compound & symmetry & case & functional & result \\
\hline
Ir$_{4}$Co & - & slab cut parallel to the (0001) plane, ~11 Å slab cut parallel to {111} of the cubic parent structure, with Ru occupying the outermost Ir sites & HSE & density of states within about 0.2 eV of the Fermi energy 0.795 states/eV per atom; spin polarization around the Fermi energy 2.86 %; largest local magnetic moment (spin contribution) 2.184 Bohr magnetons \\
CaSc4Ga5 & P4/mmm & - & HSE & density of states within about 0.2 eV of the Fermi energy 0.369 states/eV per atom \\
Sr$_{2}$Pt$_{2}$In (100) & C2/c & d$_{slab}$ = 9.9 Å & GGA-PBEsol & density of states within about 0.2 eV of the Fermi energy 0.516 states/eV per atom \\
YCuZn & P-62m & (10-10) surface, 6.1 Å film & r²SCAN+SOC & density of states within about 0.2 eV of the Fermi energy 0.888 states/eV per atom \\
Sc$_{6}$PAs$_{5}$ (010) & C2/m & d$_{slab}$ = 11.4 Å & SG4 & density of states within about 0.2 eV of the Fermi energy 0.251 states/eV per atom \\
RuNi$_{2}$Cu & R3m & - & BLYP & density of states within about 0.2 eV of the Fermi energy 1.327 states/eV per atom; ⟨v$_{F}$⟩ 2.553 10⁵ m/s; spin polarization around the Fermi energy -16.65 %; largest local magnetic moment (spin contribution) 0.371 Bohr magnetons \\
D019 Ti3Sn & P63/mmc & (10-10) surface, 5.1 Å film & HSE & density of states within about 0.2 eV of the Fermi energy 1.135 states/eV per atom \\
VW$_{2}$Si$_{6}$ (010) & Immm & d$_{slab}$ = 3.9 Å & r²SCAN+rVV10 & density of states within about 0.2 eV of the Fermi energy 0.960 states/eV per atom; spin polarization around the Fermi energy 12.33 %; largest local magnetic moment (spin contribution) 1.423 Bohr magnetons \\
Y$_{4}$Ga$_{2}$N (001) & I4/mmm & d$_{slab}$ = 22.3 Å & HSE & density of states within about 0.2 eV of the Fermi energy 0.406 states/eV per atom \\
YFeB (100) & P4/nmm & d$_{slab}$ = 3.5 Å & GGA-PBEsol & density of states within about 0.2 eV of the Fermi energy 0.999 states/eV per atom; spin polarization around the Fermi energy 3.67 %; largest local magnetic moment (spin contribution) 0.263 Bohr magnetons \\
VSe$_{2}$ & P6$_{3}$/mmc & 2D sheet, 4L & DFT-LDA & density of states within about 0.2 eV of the Fermi energy 0.754 states/eV per atom; spin polarization around the Fermi energy -16.64 %; largest local magnetic moment (spin contribution) 0.730 Bohr magnetons \\
HfCoAl2 & Cmcm & - & mBEEF & density of states within about 0.2 eV of the Fermi energy 0.484 states/eV per atom \\